DFT results

When B on Sb's site in zinc-blende GaSb (space group F-43m) (charge -2) is calculated with DFT (PBEsol) (remark: the host's gap nearly or wholly closes in this functional), the B–Ga bond-stretching stiffness for each of the 4 Ga atoms closest to B is 6.3 eV/Å².